InAl₄Sb₄As (I-4, No. 82) by DFT (r2SCAN) => energy of formation -0.31 eV per atom
SrZrTi2O7 (C2) by optB88-vdW => theoretical band gap 3.83 eV
Pb₃S₂Te (P-3m1, No. 164), P-3m1 atomic arrangement with 17% mixed pairs by hybrid DFT (HSE06) => density 7.758 g/cm³, mean distance to the nearest neighbour 3.055 Å, lattice constant a 4.344 Å, lattice constant c 21.30 Å
Ta₄WMo₃ (Fmmm, No. 69) by EAM (force field) => transverse speed of sound in a polycrystal 2.479 km/s, elastic Debye temperature 323.1 K
Zn₃V₂O₈ (R-3m, No. 166), -1% biaxial strain parallel to (0001) by MACE-MPA-0 (machine-learned potential) => energy relative to the unstrained cell 1.295 meV/atom, mean in-plane stress, positive in tension -1.772 GPa
MnAu₃Ga (P2₁/m, No. 11), ferromagnetic order by DFT (r2SCAN) (remark: doubtful: it includes the strain energy of another functional's geometry) => energy of formation -0.21 eV per atom
SnPbGe₄Si₁₀ (Amm2, No. 38), +0.75% biaxial strain parallel to (010) by DFT (PBEsol) (remark: doubtful: the gap is so narrow that the bands may be inverted) => mean electron mass 0.22 electron masses
CsMg₂I₅ (C2, No. 5) by GAM => energy of formation -1.11 eV per atom